Computed values

With optB88-vdW+U, we obtain for the strontium cobalt copper oxide SrCoCu2O4 (No. 123) (remark: doubtful: it includes the strain energy of another functional's geometry) an E_mix (ref. SrCu3O4 and SrCo3O4, both P4/mmm) of -22.79 meV/atom.